MgCoGe2 in Cmcm
functional: r²SCAN
interband ε2 (3 eV): 21
interband ε2 (5 eV): 12

TaCrPt<sub>6</sub> in P4/mmm, #123
functional: r²SCAN
interband ε2 (0.5 eV): 54
interband ε2 (0.75 eV): 40
interband ε2 (1 eV): 30
interband ε2 (1.25 eV): 44
interband ε2 (1.5 eV): 45
interband ε2 (2 eV): 31